DFT results

| formula | symmetry | system | method | remark | theoretical band gap [eV] |
|---|---|---|---|---|---|
| orthorhombic As1 Au4 Bi1 In2 | No. 69 | in the In2Au4SbBi lattice | HISS | doubtful: it relaxed to a cell whose proportions differ from the given one's by over 8% | 0.0 |